Within TM, tetragonal Al4Fe5Si (P4/mmm, no. 123) is found to have a density of states within about 0.2 eV of the Fermi energy of 0.966 states/eV per atom, a spin polarization ratio near the Fermi energy of -67.34 % and a largest local spin magnetic moment μ_spin of 0.771 Bohr magnetons.

Within LDA, CuSn3O4 (Pmm2) is found to have a density of states within about 0.2 eV of the Fermi energy of 0.233 states/eV per atom.

Within r2SCAN+rVV10, tetragonal Ca2SrSi (P4/mmm, no. 123) (remark: doubtful) is found to have a density of states within about 0.2 eV of the Fermi energy of 0.764 states/eV per atom.

Within r2SCAN, SrAlZn2Si2 (P-3m1) (on the lattice of SrMgZn2Si2) is found to have a density of states within about 0.2 eV of the Fermi energy of 0.237 states/eV per atom, an orientationally averaged unscreened plasma frequency of 5.604 eV, a bare in-plane plasma frequency ωp,ab of 6.664 eV, an intraband plasma frequency ωp (E ∥ c) of 2.325 eV, a bulk resistivity × MFP, directional mean of 17.24 10⁻¹⁶ Ω m² and a basal-plane resistivity scaling figure of merit (ρ0λ) of 12.50 10⁻¹⁶ Ω m².